Simulation summary

formula & symmetry & case & method & remark & result \\
\hline
alpha-gallium mononitride & - & defect pair of Be replacing Ga and Sc replacing Ga, q = -1 & r2SCAN & such values missed their lab check, which had only other elements & Ga 2p ΔBE (initial state, defective minus perfect crystal, 2-atom average at 2.7 Å from the defect center) -0.45 eV; Ga 2p ΔBE (initial state, defective minus perfect crystal, 2-atom average at 2.8 Å from the defect center) -0.43 eV; Ga 2p ΔBE (initial state, defective minus perfect crystal, 2-atom average at 4.1 Å from the defect center) -0.43 eV; Ga 2p ΔBE (initial state, defective minus perfect crystal, 2-atom average at 4.5 Å from the defect center) -0.43 eV \\
CuAu-I ordered In$_{0.5}$Ga$_{0.5}$As & P$\bar{4}$m2, #115 & Ir replacing Ga, alternating In and Ga (001) planes (real alloy largely random), charge state +2 & r2SCAN & such values missed their lab check, which had only other elements; one k-point can split like atoms by about 0.3 eV & Ga 2p ΔBE (initial state, defective minus perfect crystal, 4-atom average at 4.2 Å from the defect center) 0.37 eV; In 3d ΔBE (initial state, defective minus perfect crystal, 8-atom average at 4.2 Å from the defect center) 0.41 eV \\
zinc blende gallium monoarsenide & F$\bar{4}$3m, #216 & defect pair of an As-on-Ga antisite and S replacing As, q = +1 & r2SCAN & such values missed their lab check, which had only other elements; one k-point can split like atoms by about 0.3 eV & Ga 2p ΔBE (initial state, defective minus perfect crystal, 3-atom average at 3.0 Å from the defect center) 0.42 eV; Ga 2p ΔBE (initial state, defective minus perfect crystal, 5-atom average at 4.3 Å from the defect center) 0.32 eV \\
beta-gallium sesquioxide & - & defect pair of Hf replacing Ga and Zn replacing Ga, defect charge 0, Ga site with CN = 6, host d(Ga–O) = 1.94–2.07 Å & r2SCAN & such values missed their lab check, which had only other elements & initial-state chemical shift of the gallium 2p binding energy for one atom 2.8 Å from the centre of the defect, referenced to the perfect lattice -0.02 eV; initial-state chemical shift of the gallium 2p binding energy for one atom 4.0 Å from the centre of the defect, referenced to the perfect lattice -0.15 eV; initial-state chemical shift of the gallium 2p binding energy for one atom 4.5 Å from the centre of the defect, referenced to the perfect lattice -0.25 eV; initial-state chemical shift of the gallium 2p binding energy for one atom 4.7 Å from the centre of the defect, referenced to the perfect lattice 0.16 eV \\